Computed values

Sn3S5Se (space group Cm); PET-MAD-S 1.6+D3(BJ) (machine-learned potential); Voigt–Reuss–Hill shear modulus 21.54 GPa; E_Hill 54.56 GPa
Pb₆S₅Se (space group P-3m1); DFT (PBEsol); Voigt–Reuss–Hill shear modulus 32.46 GPa; E_Hill 82.23 GPa; C11 100.0 GPa; C12 30.27 GPa; C13 45.83 GPa
ordered Sn₀.₂₅Ge₀.₅Si₀.₂₅O₂ (space group P-1); DFT (PBEsol); Voigt–Reuss–Hill shear modulus 130.9 GPa; E_Hill 330.8 GPa
Nb3AsP2 (space group Imm2); PET-OMat-S (machine-learned potential); Voigt–Reuss–Hill shear modulus 99.09 GPa; E_Hill 250.2 GPa; ν (Hill average) 0.262; polycrystalline longitudinal sound velocity 6.689 km/s; shear sound speed (polycrystalline) 3.797 km/s; elastic Debye temperature θ_D 491.4 K
YScInAlN₄ (space group Pm); PET-MAD-S 1.6 (machine-learned potential); Voigt–Reuss–Hill shear modulus 111.7 GPa; E_Hill 281.0 GPa; maximum zone-centre vibrational frequency of the computational cell 680.9 1/cm; mixing energy relative to YSc₂AlN₄ and YIn₂AlN₄ in the R3m structure 14.62 meV/atom; ν (Hill average) 0.258; polycrystalline longitudinal sound velocity 7.617 km/s
ordered InP₀.₈As₀.₂ (space group I-4m2); MACE-MPA-0 (machine-learned potential); Voigt–Reuss–Hill shear modulus 26.93 GPa; E_Hill 71.08 GPa; C11 108.5 GPa; C12 34.71 GPa; C13 54.35 GPa; C33 87.47 GPa
Ga₃Al₃AsP₅ (space group Cm); GFN1-xTB (tight binding); Voigt–Reuss–Hill shear modulus 35.27 GPa; E_Hill 89.03 GPa; maximum zone-centre vibrational frequency of the computational cell 392.6 1/cm; mixing energy relative to GaAlAs₂ and GaAlP₂ in the Cm structure -15.80 meV/atom; ν (Hill average) 0.262; empirical Vickers hardness estimate 5.326 GPa
Mg4ZnO5 (space group C2/m); rigid-ion Morse (force field); Voigt–Reuss–Hill shear modulus 103.1 GPa; E_Hill 257.8 GPa; ν (Hill average) 0.251; polycrystalline longitudinal sound velocity 8.515 km/s; shear sound speed (polycrystalline) 4.912 km/s; elastic Debye temperature θ_D 768.5 K
Ba₂FeNiF₈ (space group Cm); PET-OMat-S (machine-learned potential); Voigt–Reuss–Hill shear modulus 22.35 GPa; E_Hill 59.29 GPa; maximum zone-centre vibrational frequency of the computational cell 453.8 1/cm; ν (Hill average) 0.326; polycrystalline longitudinal sound velocity 4.271 km/s; shear sound speed (polycrystalline) 2.168 km/s
Si3C5 (space group P-43m); DFT (PBEsol); Voigt–Reuss–Hill shear modulus 218.9 GPa; E_Hill 508.2 GPa; ν (Hill average) 0.161; empirical Vickers hardness estimate 33.06 GPa; polycrystalline longitudinal sound velocity 12.85 km/s; shear sound speed (polycrystalline) 8.171 km/s
TiTaCo₈Cu₂ (space group R3m); MACE-MPA-0 (machine-learned potential); Voigt–Reuss–Hill shear modulus 79.59 GPa; E_Hill 211.8 GPa; C11 320.8 GPa; C12 154.9 GPa; C13 147.8 GPa; C33 329.1 GPa
GaFe₃O₆ (space group R3); PET-OMat-S (machine-learned potential); Voigt–Reuss–Hill shear modulus 83.20 GPa; E_Hill 217.5 GPa; maximum zone-centre vibrational frequency of the computational cell 628.0 1/cm; mixing energy relative to Fe₂O₃ and Ga₂O₃ in the R-3c structure -3.283 meV/atom; ν (Hill average) 0.307; polycrystalline longitudinal sound velocity 7.518 km/s
zinc-blende AlP (space group F-43m); PET-OMat-S (machine-learned potential); Voigt–Reuss–Hill shear modulus 47.49 GPa; E_Hill 119.4 GPa; C11 125.7 GPa; C12 60.13 GPa; C44 60.89 GPa; ν (Hill average) 0.257
CuAl2SiN4 (space group P-6m2); PET-MAD-S 1.6 (machine-learned potential); Voigt–Reuss–Hill shear modulus 88.39 GPa; E_Hill 232.1 GPa; C11 375.1 GPa; C12 256.0 GPa; C13 101.3 GPa; C33 274.6 GPa
Ba₃ZrSn₂O₉ (space group P-3m1); MACE-MPA-0 (machine-learned potential); Voigt–Reuss–Hill shear modulus 82.51 GPa; E_Hill 205.9 GPa; maximum zone-centre vibrational frequency of the computational cell 710.6 1/cm; mixing energy relative to BaSnO₃ and BaZrO₃ in the Pm-3m structure -14.39 meV/atom; ν (Hill average) 0.248; polycrystalline longitudinal sound velocity 6.118 km/s
In₂Sc₃GaN₆ (space group Cm); MACE-MPA-0 (machine-learned potential); Voigt–Reuss–Hill shear modulus 49.20 GPa; E_Hill 130.4 GPa; maximum zone-centre vibrational frequency of the computational cell 604.8 1/cm; ν (Hill average) 0.325; polycrystalline longitudinal sound velocity 6.196 km/s; shear sound speed (polycrystalline) 3.154 km/s
Hf₃NbC₄ (space group R-3m); PET-OMat-S (machine-learned potential); Voigt–Reuss–Hill shear modulus 174.4 GPa; E_Hill 422.1 GPa; C11 469.1 GPa; C12 121.8 GPa; C13 139.4 GPa; C33 447.9 GPa
HfPtSi₂ (space group Pmn2₁); PET-OMat-S (machine-learned potential); Voigt–Reuss–Hill shear modulus 49.88 GPa; E_Hill 135.4 GPa
Cs₂LiGaH₄F₂ (space group C2/m); DFT (PBEsol); Voigt–Reuss–Hill shear modulus 13.05 GPa; E_Hill 32.82 GPa; maximum zone-centre vibrational frequency of the computational cell 1492 1/cm; mixing energy relative to Cs₂LiGaF₆ and Cs₂LiGaH₆ in the P-3m1 structure -7.442 meV/atom; ν (Hill average) 0.258; polycrystalline longitudinal sound velocity 3.149 km/s
ordered TiSi₀.₅Ge₀.₅O₄ (space group Immm); rigid-ion Morse (force field); Voigt–Reuss–Hill shear modulus 139.8 GPa; E_Hill 355.2 GPa; maximum zone-centre vibrational frequency of the computational cell 950.6 1/cm; mixing energy relative to TiGeO₄ and TiSiO₄ in the Cmmm structure 5.307 meV/atom; ν (Hill average) 0.271; polycrystalline longitudinal sound velocity 9.778 km/s
ordered Mg₀.₅Zn₀.₅Se (space group P3m1); MACE-MPA-0 (machine-learned potential); Voigt–Reuss–Hill shear modulus 20.52 GPa; E_Hill 54.21 GPa; C11 80.49 GPa; C12 39.92 GPa; C13 30.56 GPa; C33 91.75 GPa
ordered Cd₀.₈Hg₀.₂S (space group I-4m2); Stillinger-Weber (force field); Voigt–Reuss–Hill shear modulus 37.69 GPa; E_Hill 94.15 GPa; C11 115.6 GPa; C12 29.46 GPa; C13 41.86 GPa; C33 104.7 GPa
ordered Na₀.₇₅Li₀.₂₅Br₀.₂₅Cl₀.₇₅ (space group R3m); DFT (PBE); Voigt–Reuss–Hill shear modulus 3.99 GPa; E_Hill 11.13 GPa; maximum zone-centre vibrational frequency of the computational cell 288.5 1/cm; mixing energy relative to Na₃LiBr₄ and Na₃LiCl₄ in the P-43m structure 2.421 meV/atom; ν (Hill average) 0.394; polycrystalline longitudinal sound velocity 3.496 km/s
Pd4AuAgSn4 (space group Pm); PET-OMat-S (machine-learned potential); Voigt–Reuss–Hill shear modulus 21.23 GPa; E_Hill 59.40 GPa; ν (Hill average) 0.399
MgPbSeTe (space group R3m); PET-MAD-S 1.6 (machine-learned potential); Voigt–Reuss–Hill shear modulus 23.88 GPa; E_Hill 61.15 GPa; C11 77.78 GPa; C12 31.91 GPa; C13 31.30 GPa; C33 73.40 GPa
In₃PAsSb (space group Cm); DFT (PBE); Voigt–Reuss–Hill shear modulus 24.28 GPa; E_Hill 62.13 GPa; ν (Hill average) 0.279; empirical Vickers hardness estimate 3.667 GPa
ZnSnTe2 (space group P4/mmm); vdW-DF; Voigt–Reuss–Hill shear modulus 21.04 GPa; E_Hill 53.14 GPa; ν (Hill average) 0.263; polycrystalline longitudinal sound velocity 3.351 km/s; shear sound speed (polycrystalline) 1.900 km/s; elastic Debye temperature θ_D 199.6 K
In3Ga3Se2Te4 (space group Cm); PET-OMat-S+D3(BJ) (machine-learned potential); Voigt–Reuss–Hill shear modulus 13.00 GPa; E_Hill 32.67 GPa; ν (Hill average) 0.256
HfZr2CN2 (space group Imm2); PET-OMAD-S (machine-learned potential); Voigt–Reuss–Hill shear modulus 150.5 GPa; E_Hill 372.1 GPa
Sn (space group I4/mmm); GFN1-xTB (tight binding); Voigt–Reuss–Hill shear modulus 14.31 GPa; E_Hill 39.37 GPa; C11 64.38 GPa; C12 41.26 GPa; C13 44.80 GPa; C33 91.12 GPa; vs lab value: Sn (tetragonal (white tin), I41/amd): Young's modulus 53 GPa; Sn (tetragonal, I41/amd): shear modulus 18.4 GPa
RbK₂AuO (space group P4/mmm); DFT (PBEsol); Voigt–Reuss–Hill shear modulus 11.92 GPa; E_Hill 29.98 GPa; maximum zone-centre vibrational frequency of the computational cell 238.7 1/cm; ν (Hill average) 0.258; polycrystalline longitudinal sound velocity 2.931 km/s; shear sound speed (polycrystalline) 1.674 km/s
ordered In₀.₅Al₀.₂₅Ga₀.₂₅P₀.₅As₀.₅ (space group Fmm2); PET-MAD-S 1.6+D3(BJ) (machine-learned potential); Voigt–Reuss–Hill shear modulus 35.23 GPa; E_Hill 90.17 GPa; mixing energy relative to InGaPAs and InAlPAs in the Pmm2 structure 0.525 meV/atom; ν (Hill average) 0.280; empirical Vickers hardness estimate 5.319 GPa; polycrystalline longitudinal sound velocity 4.960 km/s